Calculations on ordered K<sub>0.25</sub>Na<sub>0.75</sub>H in Pm-3m with PBE yield an energy of mixing ΔE<sub>mix</sub> (reference states: NaH and KH, both in space group Fm-3m) of 46.36 meV/atom.